{"formula": "SiO2/Si(110) stack", "case": "O vacancy (charge 0; 0.2 Å into the amorphous SiO2 from the interface; nearest its centre are Si at 1.3 Å, Si at 1.4 Å and O at 2.2 Å) in a stack", "xc": "PBEsol on HSE06 geometries", "remark": "atoms' shifts narrowly missed their lab check; one small model of the interface", "defect-induced initial-state ΔEB(Si 2p) for one atom at a distance of 1.3 Å from the defect center [eV]": 0.06, "defect-induced initial-state ΔEB(Si 2p) for one atom at a distance of 1.4 Å from the defect center [eV]": -0.41, "defect-induced initial-state ΔEB(O 1s) for one atom at a distance of 2.2 Å from the defect center [eV]": 0.24, "defect-induced initial-state ΔEB(O 1s) for one atom at a distance of 2.3 Å from the defect center [eV]": 0.15, "defect-induced initial-state ΔEB(O 1s) for one atom at a distance of 2.7 Å from the defect center [eV]": 0.02, "defect-induced initial-state Si 2p binding-energy shift for one atom 3.1 Å from the defect center (lower-valued of 2 site types at that distance) [eV]": 0.03}
{"formula": "HfO2/SiO2 on Si(110)", "case": "Si dangling bond (backed by three Si, a centre of the Pb family) (charge 0; spin moment 1 μB; 0.9 Å into the Si from the Si/SiO2 interface at the channel's upper face; nearest its centre are Si at 0.0 Å, Si at 2.3 Å and Si at 2.3 Å) in a stack", "xc": "PBEsol on HSE06 geometries", "remark": "atoms' shifts narrowly missed their lab check; one small model of the interface", "defect-induced initial-state ΔEB(Si 2p) for one atom at a distance of 0.0 Å from the defect center [eV]": 0.36, "defect-induced initial-state Si 2p binding-energy shift averaged over 2 atoms 2.3 Å from the defect center (lower-valued of 2 site types at that distance) [eV]": -0.01, "initial-state contribution to the defect-induced Si 2p binding-energy shift ΔEB of an individual atom 2.3 Å from the defect center (algebraically higher of 2 distinct shifts at that distance) [eV]": 0.17, "defect-induced initial-state ΔEB(O 1s) for one atom at a distance of 3.0 Å from the defect center [eV]": 0.22, "defect-induced initial-state ΔEB(O 1s) for one atom at a distance of 3.2 Å from the defect center [eV]": -0.01, "defect-induced initial-state ΔEB(O 1s) for one atom at a distance of 3.4 Å from the defect center [eV]": 0.02}